Computed values

| Crystal | System | Functional | Remark | Bader charge of Ir (ground state) [e] | Bader charge of Ir (with the core hole, counting its charge) [e] |
|---|---|---|---|---|---|
| Ir(111) surface with a 1/4 ML (2×2) oxygen overlayer in fcc hollow sites | surface Ir atom (bonded to 9 Ir, and to C of the adsorbate; 1.2 Å below the adsorbate-free surface's top heavy atom) beside intact adsorbed pyrrole, adsorbed at a surface density of 0.98 × 10¹⁴ per cm² | r2SCAN on r2SCAN+rVV10 geometries | a bond of the surface opens | 0.10 | -0.09 |